Computed values

r²SCAN gives hydrogen interstitial defect in a-Ga-Zn-O, Ga/Zn = 5/1 (remark: a learned potential made the glass; the activation energy is too high, to judge by measurements) a sample-to-sample standard deviation of the long-range migration barrier out of the deepest site, charge state +1 of 0.29 eV.